First-principles data

[rev-vdW-DF2//r²SCAN+rVV10] methylated amorphous SiO2 (a model of SiOCH), with 2.8 Si-CH3 and 1.4 OH per nm², carrying the product of O-H* + RuCp2 → O-Ru(C5H5)* + CpH, reaction Ru(C5H5)* + H2 → RuH* + CpH, 1.45 nm² cell (remark: not checked against measurements; a lower path may exist; a spin crossing wasn't calculated; its electronic state is in doubt; one patch of a glass that a learned potential made; the slab may have a lower form): transition-state energy relative to the adsorbed state = 1.40 eV, energy of the transition state with respect to the separated reactants = 1.00 eV
[rev-vdW-DF2//r²SCAN+rVV10] Si0.5Ge0.5(100)-(2×1), with one Cl on each dimer atom, etch step Cl2(g) → Cl (held as an anion, near the surface but with no covalent bond to it) + Cl (on the site's own Si and its neighbour Ge), with the surface's Si-Ge parted (the first reaction of Cl2 near the Si-Si back bond of (*Ge)(*GeCl)(*Si)SiCl), 1.22 nm² cell (remark: r2SCAN+rVV10 missed its lab check on barriers; another bond may react more easily; one random arrangement of the alloy): intrinsic barrier from the adsorbed state = 0.45 eV, ETS − E_separated reactants = 0.25 eV, reverse barrier = 0.52 eV, overall barrier (largest rise from any state to a later one) = 0.45 eV
[rev-vdW-DF2//r²SCAN+rVV10] NH2- and H-passivated Si(100)-(2×1) with one of each on every dimer and the NH2 groups lined up on a single side of the row, reaction NH2* + aniline → NHPh* + NH3, 1.18 nm² cell (remark: r2SCAN+rVV10 missed its lab check on barriers): transition-state energy relative to the adsorbed state = 1.38 eV, energy of the transition state with respect to the separated reactants = 0.74 eV